theta-aluminum(III) oxide (C2/m), -1.5% uniaxial strain along [010], other dimensions held
functional: SevenNet-0 (machine-learned potential)
energy relative to the unstrained cell: 2.457 meV/atom
uniaxial stress, positive in tension: -5.505 GPa

tetragonal Nb5Au (P4/mmm)
functional: HSE06 hybrid DFT
theoretical band gap: 0.00 eV

rhombohedral SrMoF6 (R-3)
functional: DFT (PBEsol)
density of states within about 0.2 eV of the Fermi level: 0.961 states/eV per atom
spin polarisation near the Fermi level: 100 %
shear modulus (Hill average): 17.76 GPa
Young's modulus (Hill average): 46.79 GPa
elastic constant C11: 67.49 GPa
elastic constant C12: 20.01 GPa

L12 Ni3Pd
functional: DFT-LDA
density of states within about 0.2 eV of the Fermi level: 1.684 states/eV per atom
mean Fermi velocity: 2.536 10⁵ m/s
spin polarisation near the Fermi level: -71.83 %
shear modulus (Hill average): 100.1 GPa
Young's modulus (Hill average): 263.6 GPa
elastic constant C11: 323.6 GPa